Calculated properties

BaCeCuS3 (Cmcm) by r2SCAN+rVV10 → occupied Cu 3d band centre relative to the VBM -2.91 eV, S 3p orbital occupancy per atom 4.9, occupied S 3p band centre relative to the VBM -3.79 eV
La2CuAu (P21/m) by r²SCAN → reflectance trough wavelength 410 nm, reflectivity at the dip 36 %
FeCl2F2 (Cmmm) by r2SCAN+U+rVV10 → spacing between the uppermost valence band and the next one of like spin 0.02 eV
Ga2NbHf3 (Cmmm) by r²SCAN → zz component of the Nb electric-field-gradient tensor in its principal axis system 5.49 ×10²¹ V/m², Nb quadrupolar asymmetry parameter η_Q 0.36, size of the Nb NMR quadrupolar coupling C_Q 42.5 MHz, highest Nb NQR frequency 7.00 MHz, zz component of the Ga electric-field-gradient tensor in its principal axis system 1.80 ×10²¹ V/m², Ga quadrupolar asymmetry parameter η_Q 0.06